Calculated properties

Σ11 (332)[1-10] symmetric tilt grain boundary in diamond-cubic Si by r2SCAN meta-GGA (remark: from thin grains and few k-points, so it can be tenths of an eV off; may depend on the cell's size) → calculated band gap 0.82 eV
diamond-cubic Ge (Fd-3m), vacancy of Ge, in its lowest form at each charge by HSE06 hybrid DFT (remark: the spin is unsure) → (-1/-2) charge transition level above the VBM at -1.5% hydrostatic volume change 0.428 eV, (-1/-2) charge transition level above the VBM at +1.5% hydrostatic volume change 0.462 eV, (-1/-2) transition level above the valence band maximum under +2% biaxial (001) in-plane strain, for the lowest-energy orientation 0.228 eV, (-1/-2) charge transition level above the VBM at -1% strain under uniaxial stress along [110], most favorable defect orientation 0.327 eV, (-1/-2) charge transition level above the VBM at +1% strain under uniaxial stress along [110], most favorable defect orientation 0.367 eV
first transition state in the aqueous cleavage of the Ge-H bond of GeH(GeH3)(OH)-H (a cluster model of germanium) by OH⁻, 3 further explicit waters, etchant at 1 mol/L, associative path; at this point: Ge-O forms and H transfer by B3LYP-D4/C-PCM → Ge–H distance to the leaving group 1.541 Å, imaginary frequency magnitude 844 cm-1, forming Ge–O bond distance 2.678 Å, ∠(incoming group···central atom–leaving group) 78 °
α-Al2O3 (R-3c), Cd on Al's site, charge -1, no free-carrier scattering, averaged over directions by HSE06 (partly with r2SCAN force constants) + T-matrix and Boltzmann transport (remark: the same calculation in r2SCAN missed its lab check on dopants that give free carriers; the defect's scattering is probably a little low; may not be converged in the phonon mesh) → lattice thermal conductivity at 300 K for a defect concentration of 1 × 10¹⁷ cm⁻³ 37.3 W m-1 K-1, 300 K lattice thermal conductivity at a defect density of 1E18 cm-3 37.0 W m-1 K-1, phononic thermal conductivity at 300 K with 1 × 10¹⁹ defects per cubic centimetre 35.0 W m-1 K-1, κ_L at 300 K with 1 × 10²⁰ defects/cm³ 26.8 W m-1 K-1, 300 K lattice thermal conductivity at a defect density of 1E21 cm-3 12.8 W m-1 K-1
cubic CoSi2 (Fm-3m, #225), fluorite structure, equibiaxial tensile strain in the (100) plane, relaxed along the plane normal by r2SCAN meta-GGA → Si–Si bond length (most elongated bond, biaxial strain ε = 10%) 2.922 Å, Si–Si bond length (most elongated bond, biaxial strain ε = 12%) 2.975 Å
quartz (SiO2) (P3221, #154), N on the O site, q = +1, S = 1, approximate C1 symmetry by PBEsol on HSE06 geometries (remark: HSE06, which gave the structure, may spread the hole too far) → summed spin population Σρ(N) 1.58 electrons, summed spin population Σρ(O) 0.43 electrons, summed spin population Σρ(Si) 0.00 electrons
*CH3C(CH)NC(CH3)(O)O → *CH3C(CH)NC(CH3)O + *O over Cu(111) by harmonic transition-state theory on RPBE//rev-vdW-DF2 → log10 of the forward rate constant in s⁻¹ at 200 °C 10.9, log10 of the forward rate constant in s⁻¹ at 300 °C 11.3, log10 of the forward rate constant in s⁻¹ at 400 °C 11.6, log₁₀(k_−1/s⁻¹), reverse step, per site with θ = 1 for each reacting adsorbate, T = 300 °C 2.8
OH-terminated amorphous HfO2 (6.7 OH nm⁻²), reaction O-H* + HfCp(NMe2)3 → O-Hf(C5H5)(NMe2)2* + HNMe2 (HfCp(NMe2)3 = (cyclopentadienyl)tris(dimethylamido)hafnium) at a full inhibitor layer of (dimethylamino)trimethylsilane (bound by SiMe3(NMe2) + H* → SiC3H9* + C2H7N; 2.5 per nm²), 1.19 nm² slab cell, gas phase at 10 Pa by transition-state theory on r2SCAN+rVV10 (remark: not checked against measurements; a surface atom is drawn up, over an unknown barrier; an unconfirmed saddle; one patch of a glass that a learned potential made; with estimated vibrations) → E_a(from adsorbed state, 250 °C) in the Arrhenius rate law 2.00 eV, lg(A/s⁻¹) for the forward reaction of the adsorbed reactant, T = 250 °C 8.1, log10 of the forward rate constant from the adsorbed state (s⁻¹) at 250 °C -11.2, log k_b (base 10, backward reaction, s⁻¹) at 250 °C 6.4, log10 of the reaction probability per surface collision at 250 °C -23.1
gaseous SnH3(tBu) by PBE0-D3(BJ) → dipole moment of the molecule, μ 0.97 D, energy of the highest occupied molecular orbital -7.24 eV, calculated ΔE_HOMO-LUMO 6.93 eV, ZPE 369.2 kJ mol⁻¹, standard-state entropy at 298 K 368 J/(mol K), harmonic ν̃ of the most intense IR band 1917 cm-1
zinc-blende GeSi (F-43m), Li on Ge's site, with the pure elements as reservoirs by HSE06 hybrid DFT (remark: not checked against measurements) → formation energy E_f of the defect with charge +1 for a Fermi level at the top of the valence band 3.41 eV, formation energy E_f of the defect with charge 0 for a Fermi level at the top of the valence band 3.45 eV, formation energy E_f of the defect with charge -2 for a Fermi level at the top of the valence band 4.43 eV, formation energy E_f of the defect with charge -3 for a Fermi level at the top of the valence band 5.47 eV
a free-standing (001) film of 6 cation layers cut from polar orthorhombic (Pca21) ZrO2, polar axis c, with 1 × (O replaced by 2 F) on each face per 27 Å² cell, faces named by its polarization as cut by HSE06 on r2SCAN+rVV10 geometries (remark: not checked against measurements) → polymorph energy of the bulk from which the slab was cut, measured from the monoclinic (P21/c) bulk 62.7 meV per cation
Br⁺ + Al + 2e⁻ channel in the electron ionization of gas-phase AlBr by CCSD(T)//ωB97X-D3(BJ) (remark: not checked against measurements) → thermochemical threshold at 0 K 16.14 eV